TASK run on an N vacancy with added Cl near the interface of Al2O3 on Al0.25Ga0.75N(0001), 1.5 Å into the Al0.25Ga0.75N from interface 1, the Ga face, (0001), of Al0.25Ga0.75N against Al2O3 (remark: one site in one model; a metastable level in HSE06; the same calculation in HSE06 missed its lab check) finished: defect transition level (+2/+1) above EV of Al0.25Ga0.75N = 3.16 eV, defect transition level (+1/0) above EV of Al0.25Ga0.75N = 3.01 eV
HSE06 hybrid DFT run on gallium dangling bond bonded to three N with Mg substituted for the gallium atom, near the interface of Si3N4 on the polar faces of Al0.25Ga0.75N, in Al0.25Ga0.75N, 0.6 Å from the metal-polar Al0.25Ga0.75N(0001)/Si3N4 interface (no. 1) (remark: one site in one model; a metastable level; this method missed its lab check) finished: defect transition level (0/-1) above EV of Al0.25Ga0.75N = 3.70 eV
TASK run on N_O near the SiO2/Al0.25Ga0.75N polar-face interfaces, Al0.25Ga0.75N(000-1)/a-SiO2, N face, interface 2, 5.5 Å into a-SiO2, site coordinated by 2 Si (remark: one site in one model; not converged with the cell's size; the same calculation in HSE06 missed its lab check) finished: defect transition level (+2/+1) above EV of Al0.25Ga0.75N = 0.85 eV